First-principles data

compound, space group, system, theory, remark, formation energy [eV]
CdGa4O7, C2/c, "neutral O interstitial, 24-atom cell, from the pure elements", LDA, doubtful: it includes the strain energy of another functional's geometry, 1.26
GaNiRhMn, "F-43m, #216", "neutral vacant Mn site, vs. pure elements, 32 atoms/cell", SevenNet-0 (machine-learned potential), -, 1.32